First-principles data

With optB88-vdW//rev-vdW-DF2, we obtain for CH2CO adsorbed on Si-terminated IrSi(011) (axes b < a < c) (remark: the same calculation in rev-vdW-DF2 missed its lab check) a ΔE_ads (negative for stable adsorption) of -1.93 eV and a formation energy relative to CH4(g), H2O(g) and H2(g) of 1.85 eV. Calculations on AlMe3 adsorbed on Si(100)-(2×1), with one OH and one H on each dimer, and every OH on the same side of the row (molecular adsorbate, areal density 0.85 nm⁻²) with RPBE-D3//r²SCAN+rVV10 (remark: not checked against measurements; counts from the monomer, though the vapour can be largely dimers; at best metastable, as a reacted form is lower in r2SCAN+rVV10) yield a binding energy to the surface (negative if bound) of -1.03 eV. With B2GP-PLYP-D3(BJ)//ωB97X-D3(BJ), we obtain for the electron-induced dipolar dissociation of gaseous MnBr(CO)5 into Br⁻ and Mn(CO)5⁺ (remark: not checked against measurements) a reaction threshold energy from thermochemistry at 0 K of 7.37 eV. Calculations on the reaction OH* + Si(nBu)(OH)3 → C4H11O3Si* + H2O (Si(nBu)(OH)3 = butyltrihydroxysilane) on amorphous HfO2 with 6.7 OH/nm² (cell footprint 1.19 nm², gas pressure set to 10 Pa) with transition-state theory on HSE06-D3(BJ)//r²SCAN+rVV10 (remark: r2SCAN+rVV10 missed its lab check on sticking probabilities; a lower path may exist; one patch of a glass that a learned potential made; with estimated vibrations) yield a log10(r_net / s⁻¹) per site at 150 °C, competing reactions neglected of 4.3, a log10(r_net / s⁻¹) per site at 250 °C, competing reactions neglected of 4.3, a log10(r_net / s⁻¹) per site at 350 °C, competing reactions neglected of 4.3 and a log10(r_net / s⁻¹) per site at 450 °C, competing reactions neglected of 4.2. With DFT-LDA, we obtain for polar orthorhombic Hf0.5Zr0.5O2 (space group 29) with a cation-site Ti fraction of 12.5% (zero stress, single Hf14Zr14Ti4O64 SQS, homogeneous polarization switching via the tetragonal phase) (remark: not checked against measurements; the tetragonal structure is distorted) an energy barrier for polarization reversal of 56.2 meV per formula unit, a ΔE between final and initial polarization states, E_final − E_initial, with dopants kept on their original sites of 2.3 meV per formula unit and a P_sp (half the switching charge along c) of 58.2 μC cm⁻². With hybrid DFT (HSE06), we obtain for As incorporated on the Nb sublattice in ferroelectric LiNbO3 (space group R3c, No. 161) a nearest-neighbour distance d_NN of As (neighbour: O), charge -2 of 1.82 Å and an off-center displacement of As (charge state -2) of 0.20 Å. With LAK on r²SCAN geometries, we obtain for a Zn atom (bonded to 4 O; 3.91 Å from the defect) at interstitial H (charge -1; as H on metal; nearest metals Zn at 1.6 Å, Zn at 1.7 Å, Zn at 2.7 Å, Zn at 2.8 Å and In at 2.8 Å) in a-InZnO (In:Zn = 1:5) (remark: such values missed their lab check; a learned potential made the glass; usually not the lowest form at this charge) a zinc-67 quadrupolar coupling C_Q of 22.7 MHz. With DFT (r2SCAN), we obtain for an O atom (neighbours Ga at 1.87 Å (which has 4 O), Zn at 2.01 Å (4 O), Zn at 2.08 Å (4 O), In at 2.30 Å (6 O)) in melt-quenched amorphous InGaZnO4 (quench rate 270 K/ps) (defect-free, melt-quenched sample 5) (remark: not checked against measurements; a learned potential made the glass) an initial-state O 1s core-level binding energy shift relative to the O average in the defect-free film of 0.60 eV.